First-principles data

adsorbate-free Ir (111) facet, W atom (in C4O4W; bonded to 4 C, and to 3 Ir of the surface) of reacted W(CO)6 (split into C4O4W (on Ir) and 2 × CO (on Ir)), adsorption density 0.98 nm⁻² by r2SCAN on r2SCAN+rVV10 geometries (remark: other products may be lower) → Q_Bader of W (ground state) 1.46 e, final-state Bader charge of W, including the core-hole charge 1.05 e, Bader electrons gained by the adsorbate upon core-hole creation (overestimates the charge transfer) 1.09
amorphous InGaZnO4, In atom (with a share of the trapped electrons; neighbours O at 2.10, 2.12, 2.18 and 2.34 Å; nearest metal In at 2.93 Å; 1.58 Å from the defect) at an O vacancy holding one H (charge -1; as H on metal; the missing O was bonded to 2 In, 1 Ga and 1 Zn; nearest metals In at 1.6 Å, In at 2.0 Å, Zn at 2.2 Å, Ga at 3.3 Å and Ga at 3.4 Å) by DFT (r2SCAN) (remark: a learned potential made the glass; metals trap two of the electrons, and in HSE06 such forms are almost never as stable as charge +1) → Δn_s in the atomic sphere relative to the same atom without the defect 0.07
LuB12 (space group Fm-3m), r2SCAN structure by DFT-PBEsol → ballistic conductance per unit area across the (001) plane 0.362 ×10¹⁵ S/m², ballistic conductance per unit area across the (110) plane 0.414 ×10¹⁵ S/m², ballistic conductance per unit area across the (111) plane 0.425 ×10¹⁵ S/m²
Si(001)-2x1:H, reaction SiHCl3(g) + H* → SiHCl2* + HCl(g) (exchange with a surface group; the two bonds swap partners) at a surface Ge atom next to Si, 2.36 nm² supercell by r2SCAN+rVV10 → length of the newly formed Si-Ge bond in the product 2.37 angstrom
surface reaction Al(CH3CH(CH2)CH3)I(ads) → Al(CH3CH(CH2)CH3)(ads) + I(ads) on Al3Ti(110) with Al termination by r2SCAN+rVV10//rev-vdW-DF2 (remark: this method puts whole depositions too far uphill) → energy change of the surface reaction, each species adsorbed on its own 0.11 eV
(0001)-oriented wurtzite Ga0.67Sc0.33N between shorted (111)-oriented platinum electrodes, 8 cation monolayers, alloy ordered with zigzag chains of the minor cation, misfit taken up by straining the fcc Pt, atomically abrupt interfaces, no domain walls, numbering starts at the interface with negative polarization charge by r2SCAN+rVV10 (remark: not checked against measurements) → cation ⟨q_Bader⟩ in cation layer 7 1.70 e, cation ⟨q_Bader⟩ in cation layer 8 1.59 e
trifluoroacetylacetone (enol) adsorbed on bare Mo(110), molecular adsorption, coverage 0.89 nm⁻² by r2SCAN+rVV10 → net QTAIM charge of the adsorbate -1.52 e, work function change upon adsorption -0.63 eV
wurtzite GaN doped with 25% Gd on the cation sites, fully relaxed, single Ga36Gd12N48 SQS, single domain by DFT (LDA) (remark: the same calculation in r2SCAN+rVV10 missed its lab check) → piezoelectric strain coefficient d33 10.6 pm/V, piezoelectric strain coefficient d31 -5.0 pm/V, piezoelectric strain coefficient d15 -5.5 pm/V, d33,f with in-plane substrate clamping, along c 6.01 pm/V
gas-phase dissociative electron attachment e⁻ + SiCl2(OiPr) → SiCl(OiPr)⁻ + Cl by CCSD(T)//ωB97X-D3(BJ) (remark: not checked against measurements) → thermodynamic threshold energy at 0 K 2.22 eV
α-PbO2-type TiO2 with 2 Sr for Ti and 2 O vacancies in 8 formula units, stress-free P1 structure, lowest-energy arrangement identified by HSE06 on r2SCAN+rVV10 geometries (remark: not checked against measurements; the α-PbO2-type cell is probably only metastable; the α-PbO2-type cell is partly reconstructed; the α-PbO2-type cell's phonons weren't tested) → computed band gap 4.40 eV
Al2O3 (space group R-3c), (10-11) surface, corundum-type structure, 15.7 Å slab, relaxed in the 1×1 cell, cut between atomic planes 0.44 Å apart, with O outermost on both sides, for the outermost O atom by DFT (r2SCAN) → outward displacement from the ideal bulk position 0.13 angstrom, lateral displacement relative to the bulk-terminated position 0.32 angstrom, Bader charge -1.61 e, shortest O-Al interatomic distance 1.705 angstrom
near-interface oxygen vacancy in a-La2O3/a-SiO2, 0.3 Å into the amorphous SiO2 from interface 1, total charge +1, reaction: H in the O vacancy → the vacancy + H on a nearby anion by DFT (r2SCAN) (remark: one path at one site in one model; only H's modes are counted; not checked against measurements) → zero-point energy contribution to the forward reaction barrier for hydrogen (¹H) -0.088 eV, zero-point energy contribution to the forward reaction barrier for deuterium -0.062 eV, change in reverse barrier height due to zero-point energy, H case -0.130 eV, ΔZPE‡_rev (D) -0.092 eV, ΔE_ZPE (reaction, H) 0.042 eV, reaction ZPE change, products minus reactants, with D 0.030 eV
N diffusion along the coincidence interface of Rh(111) with Ti-terminated TiN(111), matched at 16:13 surface cells, rotated by 13.9°, TiN strained by -0.4% and -0.4% by RPBE (remark: the same calculation in r2SCAN missed its lab check; an idealized interface) → interstitial N migration energy along [-101] 1.87 eV, interstitial N migration energy along [1-21] 1.87 eV
free pair of neutral neon and niobium atoms, lowest state identified, atoms colliding head-on, vs. initial relative kinetic energy by scalar-relativistic r2SCAN (remark: not checked against measurements) → distance of closest approach at 1000 eV 0.4706 angstrom, distance of closest approach at 3000 eV 0.3072 angstrom
quartz (silicon(IV) oxide) (space group P3221), Al replacing Si (Al_Si), charge -1, atom: Si with 4 O at 1.58 to 1.64 Å, 3.1 Å from the defect by DFT (r2SCAN) → QTAIM atomic charge of Si in the ground state 3.22 e, change in Si Bader charge relative to the perfect crystal -0.01 e
clean Mo(110) vs. a-Si3N4, σ(NH2) = 4.3 nm⁻², σ(NH) = 4.3 nm⁻², initial uptake of dicarbonyl(methylcyclopentadienyl)(nitrosyl)molybdenum after the inhibitor (dimethylamino)trimethylsilane (100 Pa; a full layer wherever it stays), precursor pressure of 10 Pa by transition-state theory on optB88-vdW//r2SCAN+rVV10 (no better than guessing on published processes) (remark: r2SCAN+rVV10 missed its lab check on sticking probabilities; first steps on ideal surfaces, not a film's selectivity; one patch of a glass that a learned potential made; the slab has a lower form; this approach missed its lab check on selectivity; uptake on Mo(110) is rough) → log10 of the ratio of the uptake rate on Mo(110) to that on Si3N4 at 150 °C 5.7, log10 of the ratio of the uptake rate on Mo(110) to that on Si3N4 at 250 °C 4.5, log10 of the ratio of the uptake rate on Mo(110) to that on Si3N4 at 350 °C 3.8
Al(iPr-amd)I2 adsorbed on Al-terminated θ-CuAl2(001), iPr-amd: N,N'-diisopropylacetamidinate by r2SCAN+rVV10//rev-vdW-DF2 (remark: the same calculation in rev-vdW-DF2 missed its lab check; some starts fell apart, so it may be short-lived) → E_ad (negative = bound) -1.49 eV, E_form (ref. Al(s), CH4(g), NH3(g), HI(g), H2(g)) 2.49 eV
B/P co-doped amorphous silica (3 B and 2 P per 14 Si, Si28B6P4O75 supercell), reaction B-O + H2O → B-OH + H-O of one molecule with one B-O bond, one site chosen for a low-lying TS, bond length 1.37 Å, attacked B neighbors: 3 O, leaving O neighbors: 1 B + 1 Si, B–O–Si angle: 123° by r2SCAN on r2SCAN+rVV10 geometries (remark: barely checked against measurements; the glass is a bond-switching model; probably about 0.2 eV too low, to judge by coupled cluster on molecules) → transition-state energy relative to the gas-phase molecule and pristine glass 0.63 eV, E_TS − E(lowest state of the molecule beside the bond) 1.14 eV
2H-molybdenum(IV) sulfide, complex formed by C replacing S and Ti replacing Mo (C_S–Ti_Mo), 2H polytype, at the measured lattice, charge -1, Cs symmetry, local vibrational mode: the highest of 3 by RPBE → harm. freq. 629 cm^-1
wurtzite aluminium nitride (space group P63mc), complex formed by O replacing N and an Al vacancy (O_N–V_Al), charge +1, spin 3/2, about Cs symmetry, nucleus: Al with 4 N at 1.87 to 1.89 Å, 1.89 Å from the atom with the most spin, mean of 2 alike by DD-PBE0 on HSE06 geometries (remark: a state with opposed spins is lower; the ground state is unsure) → ²⁷Al nuclear quadrupole coupling constant (NQCC) 4.17 MHz, site spin magnetisation (Voronoi-cell integration) 0.000 electrons
reaction Ni(iPr-dad)2* → Ni(CH3CH(CH2)NCHCHNCH(CH3)CH3)(iPr-dad)* + H* on Ni-terminated δ-Ni2Si(100) (axes b < a < c), iPr-dad: 1,4-diisopropyl-1,4-diazabutadiene by harmonic transition-state theory on RPBE//rev-vdW-DF2 (remark: the barrier may be too low, as DFT didn't follow the whole path) → log10 of the reverse rate constant in s⁻¹ at 300 °C, per site at unit coverages 5.5, log10 of the probability of reaction per surface impingement from the gas at 300 °C -17.4
wurtzite AlN alloyed with Ca and Ti at 16.7% and 16.7% of the cation sites, respectively, (0001)-oriented film at -2% biaxial strain, single Al32Ca8Ti8N48 special quasirandom structure by r2SCAN+rVV10 → crystal volume per cation-sublattice site 22.80 Å³, c/a 1.630, internal parameter u averaged over the cell 0.3799, σ_∥ (mean in-plane stress, tensile positive) -6.7 GPa
wurtzite GaN alloyed with Li and Ti at 4.17% and 8.33% of the cation sites, respectively, zero external stress, random alloy modelled by one Ga42Ti4Li2N48 SQS by DFT (r2SCAN) (remark: not checked against measurements) → longitudinal acoustic velocity along c (open circuit) 7.88 km s⁻¹
free pair of neutral rhenium and lead atoms, lowest electronic state found, relative to the separated-atom limit by scalar-relativistic PBE0 (remark: not checked against measurements) → pair potential V(r) at r = 0.45 Å 8058.1 eV, pair potential V(r) at r = 0.5 Å 5588.4 eV, pair potential V(r) at r = 0.6 Å 2892.4 eV, pair potential V(r) at r = 0.7 Å 1614.5 eV, pair potential V(r) at r = 0.8 Å 941.9 eV, pair potential V(r) at r = 0.9 Å 569.3 eV
the reaction Al(acac)(CH3)* → Al(CH3)* + acac* on Al-terminated RuAl(100), acac: acetylacetonate by optB88-vdW//rev-vdW-DF2 (remark: the same calculation in rev-vdW-DF2 missed its lab check) → E_TS − E_IS, with the adsorbed reactant as initial state 2.23 eV
Ruddlesden-Popper phase Sr2TiO4, (001)-oriented film under -2% biaxial strain, space group I4/mmm, axes of the ideal Ruddlesden-Popper cell with a ≤ b, single domain, 0 K, constant strain by DFT-PBEsol (remark: the same calculation in r2SCAN+rVV10 missed its lab check) → relative permittivity normal to the film between −1 and +1 MV/cm 23.2, field-induced polarization perpendicular to the film at 1 MV/cm 1.96 μC/cm2, electrostatic energy density stored at 1 MV/cm along the film normal 0.98 J/cm³
4H-carborundum (space group P63mc), complex formed by Cl replacing C and a C vacancy (Cl_C–V_C), 4H polytype, charge +2, spin 1/2, on the quasi-cubic site of C and the quasi-cubic site of C, about C1 symmetry, nucleus: Si with 3 C at 1.87 to 1.91 Å and 1 Si at 2.62 Å, 3.2 Å from the atom with the most spin by hybrid DFT (HSE06) → site spin magnetisation (Voronoi-cell integration) 0.193 electrons, atomic s spin population ρ_s (PAW sphere) 0.023 electrons, PAW-sphere p spin population of the atom 0.072 electrons, integrated d spin density inside the atomic PAW sphere 0.006 electrons
amorphous phase of In-Ga-Zn-O with 1:1:4 cation stoichiometry, Zn atom (bonded to 4 O; 2.47 Å from the defect) at interstitial H (charge -1; as a hydroxyl; nearest metals Zn at 2.5 Å, In at 2.5 Å, Zn at 2.6 Å, Zn at 2.6 Å and In at 2.7 Å) by LAK on r2SCAN geometries (remark: such values missed their lab check; a learned potential made the glass; it may ionize in a larger cell; metals trap two of the electrons, and in HSE06 such forms are almost never as stable as charge +1; includes a lasting rearrangement of the glass) → ⁶⁷Zn quadrupolar coupling constant C_Q 37.5 MHz
NiCp2 adsorbed on Ni/Si-terminated NiSi(111) by RPBE//rev-vdW-DF2 (remark: the same calculation in rev-vdW-DF2 missed its lab check) → E_ad (negative = bound) -0.67 eV, energy of formation from Ni(s), CH4(g) and H2(g) 13.28 eV
columbium (space group Im-3m), screw dislocation with Burgers vector 1/2⟨111⟩, b = 1/2⟨111⟩, line direction ⟨111⟩, dislocation dipole array with core separation 24 Å by r2SCAN on PBEsol geometries (remark: not checked against measurements) → E_core + E_el per unit length of dislocation 0.351 eV/Å
Cu self-diffusion in bulk fcc Cu by RPBE (remark: the same calculation in r2SCAN missed its lab check) → vacancy formation energy E_v^f (Cu) 1.01 eV, SIA formation energy of Cu 3.05 eV
non-crystalline Si3N4 with 4.3 surface NH2 and 4.3 surface NH per square nanometer, reaction N-H* + Ru(EtCp)(dmpd) → N-Ru(EtCp)* + Hdmpd (Ru(EtCp)(dmpd) = (2,4-dimethylpentadienyl)(ethylcyclopentadienyl)ruthenium) at a full inhibitor layer of acetylacetone (enol) (bound by Hacac + NH2* → C5H7O2* + NH3; 3.4 per nm²), less one molecule per cell,, surface cell area 1.16 nm² by r2SCAN+rVV10 (remark: not checked against measurements; its edge-sharing tetrahedra may be unusually reactive; one patch of a glass that a learned potential made; the slab has a lower form) → reaction energy with the products still adsorbed, referenced to the separated reactants 1.86 eV